{"compound": "dissociation of adsorbed CN into adsorbed C and N atoms on the Al/Ni-terminated NiAl(110) surface", "method": "r2SCAN+rVV10//rev-vdW-DF2", "remark": "the same calculation in rev-vdW-DF2 missed its lab check", "activation barrier from the adsorbed reactant [eV]": 2.04}
{"compound": "Ru₅₀Ta₅₀ (amorphous)", "system": "spin polarization off, neighbour list from summed covalent radii with a 0.45 Å margin", "method": "r²SCAN", "remark": "a learned potential made the glass", "mean Ru-Ru distance [Å]": 2.87, "mean Ru-Ta distance [Å]": 2.83, "mean Ta-Ta distance [Å]": 3.15}
{"compound": "formation of [CdF₃(H₂O)₂]⁻ from [CdF₂(H₂O)₄] and F⁻ in aqueous solution with release of 2 H₂O", "method": "ωB97M-V/C-PCM//B3LYP-D4 with no outer waters", "remark": "the same calculation in ωB97M-V/SMD missed its lab check", "log10 of the binding constant at 25 °C": 9.9}
{"compound": "gas-phase dissociative electron attachment e⁻ + SbH2(OMe) → SbH(OMe) + H⁻", "method": "CCSD(T)//ωB97X-D3(BJ)", "remark": "not checked against measurements", "thermochemical threshold energy at 0 K [eV]": 2.03}
{"compound": "PF₃ adspecies on the Al termination of RuAl(100)", "method": "rev-vdW-DF2", "remark": "this method missed its lab check on binding energies; an adsorbate has partly split; some starts fell apart, so it may be short-lived", "harmonic free energy of adsorption at 10 Pa (200 °C) [eV]": -0.64, "harmonic free energy of adsorption at 10 Pa (300 °C) [eV]": -0.40, "harmonic free energy of adsorption at 10 Pa (400 °C) [eV]": -0.17}
{"compound": "H₂O adspecies on the Si termination of NiSi₂(111)", "method": "rev-vdW-DF2", "shortest bond from adsorbate O to surface Si [Å]": 2.13, "O-H bond length within the adsorbate [Å]": 0.98}
{"compound": "C₆H₆-precovered Mo(110) (1.7 C₆H₆ per nm²) with adsorbed NH₃", "system": "1.75 nm² surface supercell", "method": "rev-vdW-DF2", "remark": "this method missed its lab check on clean surfaces", "adsorption energy (negative if bound) [eV]": -0.86}
{"compound": "Cu₂O(100) with 5.6 bridging OH/nm² (model of native copper oxide)", "system": "tricarbonyl(trimethylenemethane)ruthenium adsorbed on a full inhibitor layer of 3-hexyne (bound by hexyne + H* → C6H11*; 2.8 per nm²), less one molecule per cell,, 1.43 nm² surface unit cell", "method": "HSE06-D3(BJ)//r2SCAN+rVV10", "remark": "not checked against measurements", "molecular adsorption energy (negative if bound) [eV]": -0.90}
{"compound": "interstitial hydrogen in amorphous indium gallium zinc oxide (In:Ga:Zn = 1:1:2)", "system": "model 3 (162 atoms/cell), Fermi level at E_C, reservoir ½H₂", "method": "HSE06 (relaxed in HSE06)", "remark": "a learned potential made the glass; not checked against measurements", "formation energy at the most stable site (charge +1) [eV]": -0.81, "formation energy at the most stable site (charge -1, counting only the hydride at -1) [eV]": 0.98}
{"compound": "V_O+H complex in a-GaZnO with Ga:Zn = 2:1", "system": "H attached to Ga (1.65 Å) and a second Ga (1.90 Å), 2.45 Å from the closest O, charge state q = -1", "method": "r²SCAN", "remark": "a learned potential made the glass; this method's wavenumbers just missed their lab check", "highest harmonic wavenumber of H [cm-1]": 1574, "Bader charge of H [e]": -0.47}
{"compound": "w-AlN:Gd with Gd at 8.33% of cation sites", "system": "fully relaxed, single Al₄₄Gd₄N₄₈ SQS, single domain", "method": "r²SCAN", "remark": "the same calculation in r2SCAN+rVV10 missed its lab check", "piezoelectric constant d33 [pm/V]": 6.5, "piezoelectric constant d31 [pm/V]": -2.7, "piezoelectric constant d15 [pm/V]": -3.1, "piezoelectric constant d33,f of a clamped film (along c) [pm/V]": 4.68}
{"compound": "a-InGaZnO (In:Ga:Zn = 2:1:2) with one O atom replaced by N", "system": "where the host O had bonds of 1.80 Å to Ga, 1.96 Å to Zn and 2.10 Å to In", "method": "HSE06 (relaxed in HSE06)", "remark": "a learned potential made the glass; not checked against measurements, and a related check on crystals missed; one site in one model", "effective correlation energy U [eV]": 0.67}